Calculated properties

GeMgO₆SnTi [#146]
functional: HSE
remark: doubtful: it includes the strain energy of another functional's geometry
mixing energy relative to MgGeSn₂O₆ and MgGeTi₂O₆ in the R3 structure: 2.080 meV atom⁻¹